DFT results

| Crystal | Space group | Method | Mean distance d_avg of the 4 nearest atoms from the O site [Å] |
|---|---|---|---|
| MgMn3OTe3 | C2, monoclinic | DFT-PBEsol | 2.014 |